Computed values

LiNbO3-type LiReO3
functional: r2SCAN
magnitude of m_s(Re) with SOC: 0.53 μB

Ca2CdNpO6 (R3, #146)
functional: r2SCAN
magnitude of m_s(Np) with SOC: 0.95 μB

Rb2VTeSe2 (C2/m, #12)
functional: r²SCAN+rVV10
magnitude of m_s(V) with SOC: 0.50 μB

PuICl6 (C2/m, #12)
functional: r²SCAN+rVV10
magnitude of m_s(Pu) with SOC: 3.04 μB

Pu3Pd4 (R-3, #148)
functional: r2SCAN
magnitude of m_s(Pu) with SOC: 4.63 μB
net spin magnetisation including spin-orbit coupling: 15.31 μB per formula unit

RbNp(AsO4)2 (R-3, #148)
functional: r2SCAN
magnitude of m_s(Np) with SOC: 1.60 μB
net spin magnetisation including spin-orbit coupling: 1.76 μB per formula unit

Rb3HgPd2F9 (P-3m1, #164)
functional: r2SCAN
magnitude of m_s(Pd) with SOC: 1.26 μB

Co3Mn3Sb2O16 (P1, #1)
functional: r²SCAN+U
magnitude of m_s(Mn) with SOC: 2.62 μB